Simulation summary

Q: What does r²SCAN give for Ir1 Nb1 Pt1 Rh1 (#47)?
A: The volume is 15 Å³/atom.